DFT results

1. RhPtNi2 (space group P4mm), (110) surface, 7.5 Å film: mBEEF net magnetic moment 0.70 μB/atom
2. NbTaCr<sub>2</sub>C<sub>4</sub> (space group R-3m, rhombohedral), (11-20) slab, 6.1-Å-thick slab: PBEsol net magnetic moment 0.06 μB/atom
3. SrCrMn2F8 (space group Cmmm), (100) surface, 10.5 Å film: HSEsol (remark: not the ground state) net magnetic moment 1.17 μB/atom
4. paramontroseite vanadium dioxide, (100) slab, 18.5-Å-thick slab: r2SCAN net magnetic moment 0.33 μB/atom
5. IrCoCuAl (space group F-43m), (110) surface, 4.1 Å film: HSE03 net magnetic moment 0.52 μB/atom
6. Co<sub>3</sub>Ru (space group P-6m2, hexagonal), (11-20) slab, 6.4-Å-thick slab: PBEsol net magnetic moment 1.29 μB/atom
7. Cu<sub>4</sub>PtCo (space group P-3m1, trigonal), (10-10) slab, 9.0-Å-thick slab: optPBE-vdW net magnetic moment 0.26 μB/atom
8. monoclinic ferric arsenate (space group P2<sub>1</sub>/c, monoclinic), (001) slab, 11.0-Å-thick slab: PBEsol (remark: not the ground state) net magnetic moment 0.72 μB/atom